Computed values

Nb2CSeS in P321; r2SCAN+rVV10; energy barrier for interlayer sliding: 0.18 meV Å⁻²; sliding energy barrier (higher value if there are two interlayer gaps): 0.24 meV Å⁻²
Cu2P4Zr3 in R-3m, He interstitial; DFT-r2SCAN; binding energy of an extra helium atom to the host lattice: -1.44 eV; effective volume of one added helium atom: 4.4 Å^3; change in total cell magnetisation on addition of one helium atom: 0.00 μ_B
Fe3Mn3Ni2Zr4 in C2/m; DFT-r2SCAN; mean formation energy of a set of vacancies: 2.58 eV
Cu2MoPdTe4 in P-42m, (100) surface plane; DFT-r2SCAN; ionization energy: 3.97 eV
C4NbTaTi2 in P2/c; DFT-r2SCAN; elastic shear modulus: 220 GPa; elastic modulus: 528 GPa
KGdSiO4 in Pnma; DFT-HSE06; calculated energy gap: 5.71 eV
F8Mg2NiO6S2 in C2/m; DFT-HSE06; calculated direct band gap: 2.44 eV
SrZn2Ga2N4 in P4/m, (110) surface, slab: large; the study of adsorption in HSE06+D4 (starting from r2SCAN's structures) (remark: at this coverage); adsorption energy ΔE_H calculated with HSE06+D4: -0.51 eV
GaGeNi3Si4 in P3m1, (0001) surface plane, spin polarisation off; DFT-r2SCAN; E_surf: 0.94 J/m2
Ga2Al3Sb5 in Imm2; DD-r2SCANH with spin-orbit coupling; calculated energy gap: 1.29 eV
GaRbSe2 in C2/c; r2SCAN+rVV10; volume: 30.9 Å^3/atom
BeI4Sr in I41/amd; DFT-HSE06; calculated direct band gap: 4.70 eV; calculated Eg (with SOC): 4.42 eV
HfGe7O16 in P2; DFT-HSE06; crystal density: 3.87 g/cm^3; energy above the convex hull of competing phases: 67 meV atom⁻¹
CaCo2Ge2MgNa in P4/nmm; r2SCAN+rVV10; bulk modulus: 28 GPa
AlLiPt2 in I4/mmm; r2SCAN+rVV10; bulk modulus: 177 GPa
BaMg4STe4 in P213; r2SCAN+rVV10; calculated energy gap: 2.97 eV